Computed values

CsBiS2 [R3m] | PBEsol+D3(BJ) | average volume per atom 28.5 Å3/atom
Ca5S2Se4Sr [C2/m, no. 12] | PET-OMat-S (machine-learned potential) | aggregate shear-wave velocity VS 3.049 km s⁻¹ | Debye temperature from elastic constants 338.2 K
Hf-Ti-Mn-Al compound Hf2TiMnAl3 [P6mm, no. 183], +2% uniaxial strain along [11-20], other dimensions held | MACE-MPA-0 (machine-learned potential) (remark: without LO-TO splitting) | top zone-centre optical mode 364 cm⁻¹
Se2SnTe2Zr [C2/m, no. 12] | MS0 | calculated Eg 0.00 eV
Ga3InP3Sb [R3m, no. 160] | SOGGA | average volume per atom 23.2 Å3/atom
Ti-Ir-Al compound TiIr4Al3 [I4/mmm, no. 139] | HSE06 (remark: doubtful: it relaxed to a cell whose proportions differ from the given one's by over 8%) | average volume per atom 13.7 Å3/atom
AlGa3NP3 [Pm, no. 6] | PBEsol | isotropic aggregate VP 6.567 km s⁻¹ | aggregate shear-wave velocity VS 3.732 km s⁻¹ | Debye temperature from elastic constants 476.4 K
NbOsBi [F-43m] | PBEsol (remark: doubtful) | static k value 41.6
InGaAl2N3P [Pm] | r2SCAN (remark: without LO-TO splitting) | top zone-centre optical mode 618 cm⁻¹
Ta-W compound TaW5 [Cmmm, no. 65] | HISS | average volume per atom 16.0 Å3/atom
In2Al3As5 [R3m] | PET-OMat-S (machine-learned potential) | Voigt–Reuss–Hill shear modulus 32.20 GPa | isotropic Young's modulus in the Voigt–Reuss–Hill (VRH) scheme 81.51 GPa | elastic tensor component C11 105.2 GPa | elastic tensor component C12 36.03 GPa | elastic tensor component C13 30.50 GPa | elastic tensor component C33 117.5 GPa
Hf-Zr-Mo compound HfZrMo2 [Fm-3m, no. 225], on the lattice of HfTaMo2 | r2SCAN (remark: doubtful: the average over energy may be far from the value at the Fermi level itself, and can even change the other way) | density of electronic states g(E) within roughly 0.2 eV on either side of the Fermi level 1.517 states/eV per atom